acac detachment on Al/Co-terminated CoAl(110) (Al(N(CH₃)₂)(acac) → Al(N(CH₃)₂) + acac, all species adsorbed), acac: acetylacetonate / rev-vdW-DF2 (remark: this method puts whole depositions too far uphill) / reaction energy (each species adsorbed separately): 0.62 eV
amorphous In-Zn oxide (In:Zn = 1:1), O atom (bonded to 4 In; 3.38 Å from the defect) at an O vacancy holding two H (charge +2; as one H on metal and a hydroxyl; the missing O was bonded to 3 In and 1 Zn; nearest metals Zn at 1.9 Å, In at 2.2 Å, In at 2.2 Å, In at 2.7 Å and Zn at 3.3 Å) / r²SCAN (remark: not checked against measurements; a learned potential made the glass; the structure isn't a minimum in HSE06; without the cell's charged background, about 0.2 eV higher per unit of positive charge; with the core hole its sign may differ) / initial-state O 1s binding-energy shift (relative to its element's mean in the defect-free film): 0.06 eV / initial-state O 1s binding-energy shift (relative to the same atom without the defect): 0.22 eV
polar orthorhombic (Pca21) ZrO₂ with Y on 6.25% of the cation sites and compensating vacancies on 1.56% of the O sites, epitaxially strained to the (111) plane of the polar phase at -2% biaxial strain, in its own lowest-energy orientation, single Zr₃₀Y₂O₆₃ SQS / LDA (remark: not checked against measurements) / energy relative to the polar Pca21 film: -0.6 meV per formula unit
amorphous InGaZnO4 of low density (4.75 g/cm³), O atom (neighbours Zn at 1.85 Å (which has 3 O), Zn at 1.93 Å (4 O), In at 2.04 Å (4 O); 2.91 Å from the defect) at an O vacancy (charge 0; the missing O was bonded to 1 In and 1 Ga; nearest metals In at 1.6 Å, Ga at 1.6 Å, In at 3.2 Å, Zn at 3.6 Å and Ga at 3.8 Å) / LAK ΔSCF on r²SCAN geometries (remark: not checked against measurements; a learned potential made the glass) / core-level O 1s binding-energy shift (relative to its element's mean in the defect-free film): 0.44 eV